compound; symmetry; system; theory; remark; γ_surf [J m⁻²]
Mg2ScPd2; No. 164; (10-10) face, d_slab = 11.7 Å; DFT-r2SCAN; -; 1.3
Ag2Cu3; No. 166; (10-11) face, d_slab = 9.4 Å; PET-OMat-S (machine-learned potential); -; 1.0
Sr2TeBr2; No. 164; (11-20) face, d_slab = 9.5 Å; DFT-PBEsol; -; 0.4
YPdZn; No. 189; (10-10) face, d_slab = 12.5 Å; r²SCAN+D3(BJ); -; 1.7
Ag2TeS3; No. 9; (010) face, d_slab = 5.7 Å; SevenNet-0 (machine-learned potential); -; 0.1
NbCrGaC; No. 186; (11-20) face, d_slab = 7.5 Å; SevenNet-l3i5 (machine-learned potential); -; 2.1
Fe4Co3PtNi2; No. 38; (010) face, d_slab = 7.2 Å; DFT-PBEsol; -; 2.7
CsK2OsO4; I-4m2; (100) surface, 16.0 Å film; r²SCAN+rVV10; doubtful: it includes the strain energy of another functional's geometry; 0.5
IrBiSe; No. 198; (001) face, d_slab = 9.4 Å; HSE12s+SOC; doubtful: it includes the strain energy of another functional's geometry; 1.0
Y2IrNi; No. 38; (010) face, d_slab = 7.7 Å; DFT-r2SCAN; -; 1.4
Zr4FeGa; No. 124; (110) face, d_slab = 13.7 Å; r²SCAN+rVV10; -; 1.8
LiYS2; No. 141; (101) face, d_slab = 9.7 Å; DFT-PBEsol; -; 0.6